{"formula": "BiSbSe2Te", "sg": "P2/m", "case": "sheet, 1 layer", "xc": "DFT-LDA", "conduction band minimum below the vacuum level [eV]": 4.8}
{"formula": "monoclinic InGa3Se4 (indium gallium selenide)", "sg": "Cm", "case": "2D sheet, 2 ML", "xc": "DFT-LDA", "remark": "doubtful", "conduction band minimum below the vacuum level [eV]": 4.5}
{"formula": "hexagonal Na3Sb", "sg": "P63/mmc", "case": "(0001) surface, 14.3 Å film", "xc": "HSE06@PBE", "conduction band minimum below the vacuum level [eV]": 2.1, "observed": "Na3Sb (hexagonal, P63/mmc): electron affinity = 2.5 eV (n-type photocathode)"}
{"formula": "monoclinic HfO2", "sg": "P21/c", "case": "(001) surface, 10.3 Å film", "xc": "DFT (PBEsol)", "conduction band minimum below the vacuum level [eV]": 3.4, "observed": "HfO2 (phase not stated): electron affinity = 2.7 eV"}
{"formula": "zinc-blende InP", "sg": "F-43m", "case": "(110) surface, 10.4 Å film", "xc": "DFT (PBE)", "conduction band minimum below the vacuum level [eV]": 4.1, "observed": "electron affinity = 4.38 eV (single crystal, (110) face, photoelectric threshold minus gap)"}
{"formula": "tetragonal Cd3Hg2SeTe4 (100) surface", "sg": "I-4m2", "case": "7.0 Å thick film", "xc": "DFT (PBE)", "conduction band minimum below the vacuum level [eV]": 4.1}
{"formula": "silicon nitride (Si3N4)", "case": "(0001) thin film, roughly 7 Å in thickness, outermost N sites occupied by P", "xc": "DFT (PBE)", "conduction band minimum below the vacuum level [eV]": 4.3}
{"formula": "trigonal Sr2H3I (11-20) surface", "sg": "P-3m1", "case": "10.6 Å thick film", "xc": "DFT-LDA", "conduction band minimum below the vacuum level [eV]": 1.7}